First-principles data

C2H5 adsorbed on Ir(111) precovered with 2.9 PF3 per nm², 1.03 nm² cell
functional: rev-vdW-DF2
shortest bond from adsorbate C to surface Ir: 2.14 Å
longest C-H bond length within the adsorbate: 1.11 Å
C-C bond length within the adsorbate: 1.52 Å